DFT results

Task: estimate the transition-state theory on r²SCAN+rVV10 result for (cyclopentadienyl)tris(dimethylamido)hafnium adsorbed on a full inhibitor layer of methanethiol (bound by MeSH + OH* → CH3S* + H2O; 3.3 per nm²) on amorphous HfO$_2$ surface with an OH density of 6.7 nm⁻² (in-plane cell area 1.19 nm², pressure of the gas 10 Pa) (remark: not checked against measurements; one patch of a glass that a learned potential made; with estimated vibrations).
Answer: log10 of the equilibrium fractional coverage by the intact molecule, ignoring reactions (250 °C) -6.3

Task: estimate the DFT (r2SCAN) result for an O atom (bonded to 2 In and 1 Ga; 3.02 Å from the defect) at an O vacancy holding one H (charge -1; as H on metal; the missing O was bonded to 2 Ga and 1 Zn; nearest metals Ga at 1.6 Å, Zn at 1.6 Å, Ga at 1.9 Å, Zn at 3.6 Å and Ga at 3.8 Å) in am-InGaZnO$_4$ (remark: such values missed their lab check; a learned potential made the glass; metals trap two of the electrons, and in HSE06 such forms are almost never as stable as charge +1; includes a lasting rearrangement of the glass).
Answer: quadrupole coupling C_Q of ¹⁷O 4.27 MHz and field-gradient asymmetry η 0.72